Relaxed structures from a DFT study of a free-standing (101) film of 5 cation layers cut from tetragonal (P42/nmc) Hf0.5Zr0.5O2; indexed on a 3.6 × 3.6 × 5.2 Å cell, Hf and Zr in alternate planes, with 3 HCl taken up on each face per 45 Å² cell

They can include metastable forms, forms that only their symmetry keeps from distorting, and reference structures, such as a clean host or a free molecule. Many lattices were held, and may come from another functional. Learned potentials proposed many of the starting structures, and made any amorphous part.

A film (6 Cl, 6 H, 10 Hf, 40 O and 10 Zr atoms), relaxed in r2SCAN+rVV10:
72
Lattice="7.1594 0 0 3.5797 6.2971 0 0 0 31.8" pbc="T T F"
Cl 5.199 1.749 7.022
Cl 1.961 1.731 7.173
H 6.421 3.456 7.159
H 7.965 3.453 7.198
O 7.186 3.984 7.48
H 7.115 6.184 7.883
Cl 3.501 5.794 8.043
O 7.158 6.224 8.853
O 5.302 3.507 9.361
Zr 5.323 1.333 9.465
O 8.98 3.51 9.496
Zr 1.853 1.349 9.637
Hf 7.123 4.265 9.74
O 7.132 1.977 10.048
Hf 3.575 4.328 10.008
O 3.626 2.039 10.431
O 5.201 5.794 10.619
O 9.154 5.862 10.638
O 7.139 4.25 11.751
O 3.587 4.264 12.013
O 1.751 1.655 12.148
O 5.413 1.635 12.305
Zr 5.358 5.638 12.696
Zr 8.996 5.687 12.693
Hf 3.574 2.349 12.801
Hf 7.17 2.489 12.897
O 3.572 0.161 13.271
O 7.195 0.187 13.385
O 5.491 3.82 13.7
O 8.843 3.808 13.675
O 3.562 2.308 14.824
O 7.171 2.304 14.919
O 5.389 5.956 15.203
O 8.962 5.959 15.159
Zr 5.409 3.666 15.736
Zr 8.957 3.658 15.713
Hf 7.171 0.44 15.806
Hf 3.601 0.463 15.81
O 3.595 4.475 16.346
O 7.189 4.517 16.323
O 5.337 1.784 16.645
O 1.802 1.794 16.668
O 3.583 0.297 17.845
O 7.102 0.306 17.849
O 5.445 3.942 18.145
O 8.932 3.976 18.195
Zr 1.84 1.678 18.699
Zr 5.406 1.662 18.684
Hf 3.626 4.708 18.781
Hf 7.178 4.786 18.813
O 3.624 2.533 19.099
O 7.193 2.459 19.409
O 5.342 6.072 19.594
O 8.865 6.134 19.711
O 3.53 4.528 20.803
O 7.041 4.595 20.888
O 1.948 1.995 21.088
O 5.347 2.119 21.245
Zr 5.443 6.015 21.608
Hf 7.283 2.691 21.689
Zr 8.992 6.032 21.703
Hf 3.621 2.808 22.047
O 7.214 0.589 22.059
O 3.612 0.529 22.276
O 8.967 4.074 22.625
O 4.909 4.423 22.875
H 8.75 4.048 23.573
H 5.351 4.191 23.709
Cl 6.964 2.763 24.146
Cl 3.404 2.434 24.501
H 4.596 0.885 24.739
Cl 9.02 6.144 24.778

A film (6 Cl, 6 H, 10 Hf, 40 O and 10 Zr atoms), relaxed in r2SCAN+rVV10:
72
Lattice="7.1594 0 0 3.5797 6.2971 0 0 0 31.4" pbc="T T F"
H 2.186 1.012 6.983
Cl 5.838 1.701 7.02
Cl 3.349 4.132 7.037
H 2.187 2.561 7.269
O 1.791 1.688 7.55
Cl 7.276 5.798 7.944
H 3.679 6.249 7.931
O 3.734 6.28 8.906
O 5.411 3.559 9.307
Zr 5.421 1.368 9.377
O 8.845 3.466 9.434
Hf 3.536 4.236 9.605
Zr 1.699 1.361 9.767
O 3.612 2.007 9.966
Hf 7.127 4.359 9.962
O 7.044 2.075 10.45
O 8.78 5.858 10.532
O 5.699 5.845 10.656
O 3.631 4.271 11.646
O 7.224 4.27 11.98
O 1.816 1.725 12.061
O 5.283 1.613 12.263
Zr 8.902 5.703 12.595
Hf 7.095 2.355 12.737
Zr 5.392 5.63 12.687
Hf 3.55 2.534 12.836
O 7.174 0.182 13.181
O 3.543 0.194 13.352
O 5.299 3.79 13.623
O 9.151 3.874 13.643
O 7.205 2.322 14.761
O 3.59 2.321 14.866
O 5.347 5.949 15.108
O 8.963 5.984 15.147
Hf 3.566 0.445 15.732
Zr 5.363 3.677 15.681
Zr 8.976 3.681 15.664
Hf 7.162 0.488 15.764
O 3.598 4.521 16.301
O 7.164 4.492 16.268
O 1.775 1.792 16.588
O 5.419 1.815 16.603
O 3.54 0.315 17.778
O 7.182 0.315 17.796
O 5.358 3.987 18.14
O 9.003 3.955 18.094
Zr 1.824 1.668 18.619
Zr 5.41 1.704 18.628
Hf 3.587 4.789 18.747
Hf 7.199 4.728 18.765
O 7.199 2.546 19.063
O 3.606 2.48 19.34
O 8.927 6.079 19.495
O 5.334 6.144 19.655
O 7.166 4.526 20.818
O 3.47 4.612 20.841
O 5.511 2.014 21.016
O 1.766 2.267 21.262
Zr 9.024 6.092 21.491
Hf 3.69 2.718 21.678
Zr 5.425 5.978 21.678
O 3.616 0.622 21.851
Hf 7.154 2.749 22.022
O 7.209 0.574 22.074
O 5.357 4.038 22.617
Cl 8.577 4.673 23.468
H 5.245 4.063 23.582
O 1.883 0.019 23.96
Cl 3.567 2.457 24.149
H 2.646 0.57 24.235
H 1.109 0.551 24.252
Cl 6.923 2.195 24.417

A film (6 Cl, 6 H, 10 Hf, 40 O and 10 Zr atoms), relaxed in r2SCAN+rVV10:
72
Lattice="7.1594 0 0 3.5797 6.2971 0 0 0 32" pbc="T T F"
Cl 2.09 1.545 7
H 8.002 3.223 7.204
H 6.46 3.287 7.291
Cl 5.318 1.523 7.351
O 7.268 3.779 7.555
H 7.313 5.946 8.002
Cl 3.946 5.534 8.105
O 7.25 6.001 8.972
O 2.094 3.296 9.341
Zr 1.989 1.13 9.448
O 5.504 3.366 9.728
Zr 5.43 1.202 9.801
Hf 7.444 4.014 9.812
O 7.358 1.801 9.973
Hf 3.737 4.174 10.144
O 3.623 1.824 10.59
O 9.24 5.592 10.633
O 5.148 5.795 10.842
O 7.488 3.971 11.803
O 5.642 1.505 12.176
O 3.551 4.073 12.168
O 1.824 1.566 12.676
Zr 9.042 5.436 12.713
Hf 3.796 2.129 12.889
Zr 5.339 5.67 12.869
O 3.704 0.004 13.109
Hf 7.242 2.429 13.164
O 7.112 0.014 13.673
O 5.574 3.74 13.716
O 8.679 3.885 14.053
O 3.857 2.093 14.878
O 7.029 2.217 15.218
O 5.554 5.95 15.264
O 8.9 6.006 15.749
Zr 5.377 3.583 15.776
Hf 7.292 0.292 15.95
Zr 8.826 3.81 16.063
O 3.624 4.447 16.24
Hf 3.577 0.553 16.26
O 1.908 1.868 16.812
O 7.007 4.462 16.789
O 5.003 2.036 17.139
O 0.179 0.248 17.961
O 3.361 0.347 18.315
O 9.033 4.095 18.377
Zr 1.715 1.709 18.875
O 5.243 4.148 18.888
Zr 5.168 1.97 19.128
Hf 7.206 4.732 19.144
O 7.122 2.59 19.313
Hf 3.495 5.006 19.323
O 3.339 2.611 19.882
O 8.953 6.296 19.865
O 1.372 0.162 20.215
O 7.282 4.62 21.175
O 5.359 2.276 21.44
O 3.282 4.801 21.395
Zr 8.793 6.241 21.904
O 1.583 2.362 22.02
Zr 1.512 0.067 22.211
Hf 3.529 2.899 22.175
O 3.435 0.779 22.261
Hf 6.956 2.989 22.58
O 6.877 0.813 22.696
O 5.256 4.347 23.057
H 5.161 4.381 24.025
Cl 8.423 4.909 23.956
O 1.684 0.304 24.496
Cl 3.527 2.657 24.619
H 2.489 0.791 24.763
H 0.95 0.871 24.828
Cl 6.798 2.516 25
